Simulation summary

amorphous In-Zn oxide (In:Zn = 1:2), O atom (of a hydroxyl; neighbours Zn at 2.11 Å (which has 5 O), Zn at 2.13 Å (4 O), In at 2.32 Å (5 O); H at 0.989 Å; 0.99 Å from the defect) at interstitial H (charge +1; as a hydroxyl; nearest metals Zn at 2.4 Å, Zn at 2.5 Å, Zn at 2.6 Å, In at 2.7 Å and Zn at 3.0 Å); HSE06 on r2SCAN geometries (remark: such values missed their lab check; a learned potential made the glass); quadrupole coupling C_Q of ¹⁷O -4.56 MHz; field-gradient asymmetry η 0.77
Al6Re in Cmcm, 0.2 at.% excess Al; r2SCAN + transition-state theory with r2SCAN vibrations (remark: this method missed its lab check on diffusion in compounds; a lower path may exist; may not be converged with the cell's size); Arrhenius activation energy at 300 °C of the net-transport (not tracer) diffusivity of Re (along b) 4.24 eV; log10 of the net-transport (not tracer) diffusivity of Re in cm²/s at 100 °C (along b) -59.7; log10 of the net-transport (not tracer) diffusivity of Re in cm²/s at 300 °C (along b) -39.6; log10 of the net-transport (not tracer) diffusivity of Re in cm²/s at 400 °C (along b) -34.1; prefactor of the net-transport (not tracer) diffusivity of Re (along b) 0.004 cm²/s; activation volume of the net-transport (not tracer) diffusivity of Re (along b) 0.47 atomic volumes
a-In-Zn-O (cation ratio In:Zn = 1:1), In atom (with a share of the trapped electrons; neighbours O at 2.13, 2.17, 2.19 and 2.45 Å; nearest metal Zn at 2.73 Å; 1.84 Å from the defect) at an O vacancy (charge 0; the missing O was bonded to 2 In and 2 Zn; nearest metals Zn at 1.7 Å, In at 1.8 Å, In at 2.1 Å, Zn at 2.3 Å and Zn at 3.0 Å); HSE06 on r2SCAN geometries (remark: such values missed their lab check, which had only other elements; a learned potential made the glass); quadrupole coupling C_Q of ¹¹⁵In -290 MHz; field-gradient asymmetry η 0.32
a-In-Zn-O (cation ratio In:Zn = 2:1), Zn atom (bonded to 5 O; 3.85 Å from the defect) at interstitial H (charge +1; as a hydroxyl; nearest metals Zn at 2.4 Å, In at 2.6 Å, In at 2.8 Å, In at 2.8 Å and In at 3.4 Å); r²SCAN (remark: not checked against measurements; a learned potential made the glass; includes a lasting rearrangement of the glass; without the cell's charged background, about 0.2 eV higher per unit of positive charge; with the core hole its sign may differ); initial-state Zn 1s binding-energy shift (relative to its element's mean in the defect-free film) -0.27 eV; initial-state Zn 1s binding-energy shift (relative to the same atom without the defect) -0.10 eV
amorphous oxide with a metal composition of In:Ga:Zn = 3:2:1, In atom (bonded to 5 O; 3.67 Å from the defect) at an O vacancy (charge 0; the missing O was bonded to 3 In and 1 Zn; nearest metals In at 1.9 Å, Zn at 1.9 Å, In at 2.1 Å, In at 3.2 Å and Zn at 3.5 Å); r²SCAN (remark: such values missed their lab check, which had only other elements; a learned potential made the glass; it may ionize in a larger cell); quadrupole coupling C_Q of ¹¹⁵In -107 MHz; field-gradient asymmetry η 0.63
monoclinic HfO2 in P21/c, N on O's site next to Sn on Hf's site, charge +2, spin 1/2, on the O site with 3 Hf at a mean 2.08 Å, about C1 symmetry, nucleus: Sn with 6 O at 2.01 to 2.21 Å, part of the defect, 3.15 Å from the atom with the most spin; DD-PBE0 on HSE06 geometries; net spin on the atom (in its Voronoi cell) 0.000 electrons
cubic gallium(III) phosphide, Zn-for-Ga substitution, charge -1, atom: Ga with 4 P at 2.34 to 2.37 Å, 3.8 Å from the defect; PBEsol ΔSCF on r2SCAN geometries (remark: such values missed their lab check, which had only other elements; one k-point can split like atoms by about 0.3 eV); core-level Ga 2p binding-energy shift (relative to the perfect crystal) -0.32 eV
CH3 adsorbed on Si-terminated CoSi2(111) precovered with 5.4 Co per nm², 1.12 nm² cell; optB88-vdW//rev-vdW-DF2 (remark: the same calculation in rev-vdW-DF2 missed its lab check on clean surfaces; the program warned about an electronic state); adsorption energy (negative if bound) -2.09 eV; change in adsorption energy from the clean surface (positive if weaker) 0.23 eV
reaction Rh(C2H4)2(acac)* → Rh(C2H4)(acac)* + C2H4* on Rh(211) precovered with 7.9 O per nm², 1.78 nm² cell, acac: acetylacetonate; rev-vdW-DF2 (remark: this method missed its lab check on clean surfaces' barriers; the surface itself rearranges; DFT didn't follow the whole path; it binds differently on the clean surface); energy of the transition state less that on the clean surface, both relative to the gas 2.03 eV
monoclinic (P21/c) ZrO2 with Sr on 6.25% of the cation sites and compensating vacancies on 3.12% of the O sites, clamped to the polar phase's (001) plane at 0% biaxial strain, in its own lowest orientation, one quasi-random Zr30Sr2O62 cell; r2SCAN+rVV10; mean in-plane stress (positive if tensile) -0.9 GPa
wurtzite aluminum nitride, pair made of a Ga-for-Al substitution and a Li-for-Al substitution, charge 0, spin 1, about Cs symmetry, nucleus: Al with 4 N at 1.87 to 1.91 Å, 4.62 Å from the atom with the most spin, mean of 2 alike; r2SCAN on HSE06 geometries (remark: the isotropic part lacks core polarization); isotropic ²⁷Al hyperfine coupling a -12.7 MHz; axial ²⁷Al hyperfine coupling b (A∥ = a + 2b) 0.43 MHz
free-standing (001) slab of polar orthorhombic (Pca21) Hf0.5Zr0.5O2 with 6 cation layers, polar axis c, Hf and Zr in alternate planes, 1×2 cell, with 2 × (OH⁻ added on the positive face and H⁺ added on the negative face), doped with 1 Si for Hf per 53 Å² cell, dopants in the middle layers; r2SCAN+rVV10 (remark: not checked against measurements; the doped film is only metastable); mean change on doping in the bond vectors of cation layer 1 (counted from the polarization's positive face) 0.09 Å; mean change on doping in the bond vectors of cation layer 2 (counted from the polarization's positive face) 0.10 Å; mean change on doping in the bond vectors of cation layer 3 (counted from the polarization's positive face) 0.25 Å; mean change on doping in the bond vectors of cation layer 4 (counted from the polarization's positive face) 0.34 Å; mean change on doping in the bond vectors of cation layer 5 (counted from the polarization's positive face) 0.13 Å; mean change on doping in the bond vectors of cation layer 6 (counted from the polarization's positive face) 0.08 Å
polar orthorhombic (Pca21) HfO2 with Al on 12.5% of the cation sites and Mo on 6.25% of the cation sites, mechanically free, single Hf26Al4Mo2O64 SQS, monodomain, long axis as 1, polarization as 3, sign of P taken from the fluorite reference; r2SCAN+rVV10 (remark: not checked against measurements); piezoelectric constant d33,f of a clamped film (along c) -5.36 pm/V
clean (0001) surface of ruthenium, band of the umbrella of CH3 bonded to three Ru (one mode per cell) at the reacting site after the step AlMe2(OiPr) → AlMe(OiPr)* + Me*, cell covering 1.0 square nanometres; r2SCAN+rVV10 (remark: such values missed their lab check in r2SCAN+rVV10; the product may have lower forms); harmonic wavenumber 1189 cm-1; harmonic wavenumber with D in place of H 893 cm-1
As dangling bond (backed by one Al, one Ga and one In) with added NH2 near the interface of Al2O3 on As-terminated In0.5Ga0.5As(001), 0.8 Å deep in In0.5Ga0.5As, measured from interface 2, its As-terminated (001) bottom face adjoining Al2O3; HSE (remark: one site in one model; the defect moves or rebonds away from this site; the site was built around H, so may be tight; a lower structure may be missing; the passivant also bonds to other atoms; not checked against measurements); passivation reaction energy (negative if exothermic) exchanging atoms with N2 molecules and H2 molecules (Fermi level at mid-gap of In0.5Ga0.5As) -1.07 eV; passivation reaction energy (negative if exothermic) from NH3, releasing 1/2 H2 (Fermi level at mid-gap of In0.5Ga0.5As) 0.04 eV
a-In-Ga-O (cation ratio In:Ga = 1:2), O atom (bonded to 2 In and 1 Ga; 3.47 Å from the defect) at an O vacancy (charge 0; the missing O was bonded to 2 Ga; nearest metals Ga at 1.6 Å, Ga at 1.7 Å, Ga at 2.6 Å, In at 3.3 Å and In at 3.5 Å); r²SCAN (remark: not checked against measurements; a learned potential made the glass; with the core hole its sign may differ); initial-state O 1s binding-energy shift (relative to its element's mean in the defect-free film) -0.08 eV; initial-state O 1s binding-energy shift (relative to the same atom without the defect) -0.11 eV
gaseous PBr3, name: phosphorus tribromide; G0W0@ωB97X-D3(BJ)//ωB97X-D3(BJ); binding energy of occupied level 1 (counted from the highest, with levels of like energy grouped) 9.9 eV; binding energy of occupied level 2 (counted from the highest, with levels of like energy grouped) 10.6 eV; binding energy of occupied level 3 (counted from the highest, with levels of like energy grouped) 10.9 eV; binding energy of occupied level 4 (counted from the highest, with levels of like energy grouped) 11.8 eV; binding energy of occupied level 5 (counted from the highest, with levels of like energy grouped) 13.3 eV; binding energy of occupied level 6 (counted from the highest, with levels of like energy grouped) 14.2 eV
4H-SiC in P63mc, Si on C's site next to interstitial F, on the hexagonal site of C, net spin 0 μB at charge +1 and 1 μB at charge 0, in a metastable form at charge +1; HISS (remark: one charge is never the lowest (negative U); such values missed their lab check); relaxation energy (charge +1, from the geometry of charge 0) 1.83 eV
β-Si3N4(0001) with 6.0 NH2 and 6.0 NH per nm², reaction N-H* + Hf(OMe)4 → N-Hf(OMe)3* + MeOH (first ligand exchange), 1.50 nm² cell; r2SCAN+rVV10 (remark: this method missed its lab check on barriers; the path ends above the lowest product, and the step's own rise may be far lower); overall barrier (largest rise from any state to a later one, desorption included) 1.37 eV
a-In-Ga-O (cation ratio In:Ga = 1:5), O atom (bonded to 3 Ga; to 1 In and 3 Ga without the defect; 3.65 Å from the defect) at an O vacancy (charge +2; the missing O was bonded to 3 Ga; nearest metals Ga at 1.4 Å, Ga at 2.2 Å, Ga at 2.4 Å, Ga at 3.4 Å and Ga at 3.5 Å); r²SCAN (remark: such values missed their lab check; a learned potential made the glass; the structure isn't a minimum in HSE06; includes a lasting rearrangement of the glass); quadrupole coupling C_Q of ¹⁷O 5.06 MHz; field-gradient asymmetry η 0.43
amorphous oxide with a metal composition of In:Ga:Zn = 10:1:1, In atom (bonded to 6 O; 3.82 Å from the defect) at an O vacancy (charge 0; the missing O was bonded to 3 In and 1 Zn; nearest metals In at 2.1 Å, In at 2.1 Å, Zn at 2.6 Å, In at 2.9 Å and Zn at 3.7 Å); LAK on r2SCAN geometries (remark: such values missed their lab check, which had only other elements; a learned potential made the glass); quadrupole coupling C_Q of ¹¹⁵In 140 MHz
gas-phase dissociation LaCl2(OSiMe3)⁺ → LaCl2 + OSiMe3⁺ (rearranged); ωB97M-V//ωB97X-D3(BJ) (remark: not checked against measurements); dissociation energy at 0 K 2.79 eV
a-InGaZnO4, reaction Ga-O + HBr → Ga-Br + H-O of one molecule with one Ga-O bond, one reaction site chosen for a low transition state: 1.87 Å bond, attacked Ga 5-fold coordinated by O, leaving O linked to 2 Ga and 1 Zn, making angles of 115° and 123° with the bond; r2SCAN on r2SCAN+rVV10 geometries (remark: the same calculation in r2SCAN+rVV10 missed its lab check on reaction energies; a learned potential made the glass; other bonds change too; the search is unsure in glasses with a metal; the molecule falls apart with no barrier; the attacked bond doesn't fully break; includes a lasting rearrangement of the glass); reaction energy (from the free gas and the empty glass, negative if favourable) 0.08 eV
a-Ga-Zn-O (cation ratio Ga:Zn = 5:1), O atom (neighbours Ga at 1.83 Å (which has 5 O), Ga at 1.84 Å (4 O), Zn at 2.01 Å (5 O)), pristine, quenched model 8, 1 eV broadening, energies calibrated against the measured ZnO peak; LAK with a full core hole on r2SCAN geometries (remark: such values missed their lab check; a learned potential made the glass); onset of the O K-edge absorption (where the cross-section reaches 0.25 Mb) 532.62 eV; centroid of the O K-edge absorption (over 528 to 548 eV) 538.92 eV; peak energy of the O K-edge absorption (1st of 3 peaks) 534.6 eV; peak energy of the O K-edge absorption (2nd of 3 peaks) 538.2 eV; peak energy of the O K-edge absorption (3rd of 3 peaks) 546.5 eV